Computed values

- Ru(0001) with its terrace covered by 4.0 F per nm², etch step *RuF3 + *F → RuF4(g) (the Ru is an adatom, and takes F from the terrace), 1.01 nm² cell: r²SCAN+rVV10 (remark: the open-shell product is less sure) ZPE correction to ΔEr to the separated products -0.02 eV
- monoclinic P21/c Hf0.5Zr0.5O2 with 12.5% cation-site Y doping and 3.12% of O sites vacant for charge compensation, stress-free, one quasi-random Hf14Zr14Y4O62 cell: DFT (LDA) mean static dielectric constant at fixed strain 18.0, lowest principal clamped static permittivity ε^S 15.6, intermediate principal low-frequency dielectric constant at constant strain, ionic plus electronic 18.4, maximum principal static dielectric constant, strain-clamped 20.1
- Cu vacancy on Al-terminated C2/m CuAl(11-1), top atoms shifted to the lowest form found in the cut's own cell, cell with β = 125°: PBEsol + transition-state theory with r²SCAN vibrations (remark: the same calculation in r2SCAN missed its lab check on pure metals' adatoms; its lowest form is Al vacancy plus Al on Cu's site; a lower path may exist; this form of the face wouldn't be stable in equilibrium) log10 D of the defect itself, not weighted by its concentration, in cm²/s at 300 °C along [1-10] -13.2
- fluorosilicate glass (SiOF) with 7 atomic percent fluorine (model composition Si36F8O68), reaction Si-O + H2O → Si-OH + H-O of one molecule with one Si-O bond, at one 1.63 Å bond picked as typical, with the attacked Si bonded to 4 O, and the leaving O to 2 Si at an angle of 130° to the bond: rev-vdW-DF2 on r²SCAN+rVV10 geometries (remark: the same calculation in r2SCAN+rVV10 missed its lab check on reaction energies; the glass is a bond-switching model) product-state energy with the free molecule plus empty glass as the zero of energy (negative = more stable) 0.42 eV